Compound  Space group  System  Method  Remark  Isotropic ¹⁷O HFCC [MHz]  Axial component of the ¹⁷O hyperfine tensor, (A∥ − A_iso)/2 [MHz]
alpha-quartz silicon(IV) oxide  -  oxygen self-interstitial complexed with a germanium dopant on a silicon site, charge -1, spin 1/2, about C1 symmetry, nucleus: O with 2 Si at 1.59 to 1.62 Å, 4.49 Å from the atom with the most spin  r2SCAN on HSE06 geometries  in a test radical the isotropic part was over 25% off the all-electron value  -10.7  -2.92
monoclinic hafnium(IV) oxide  P2_1/c  carbon dopant on an oxygen site complexed with a carbon dopant on an oxygen site, charge +1, spin 1/2, on the O site with 3 Hf at a mean 2.08 Å and the O site with 3 Hf at a mean 2.08 Å, about C1 symmetry, nucleus: O with 4 Hf at 2.10 to 2.29 Å, 3.63 Å from the atom with the most spin  r2SCAN on HSE06 geometries  in a test radical the isotropic part was over 25% off the all-electron value  -6.17  -1.90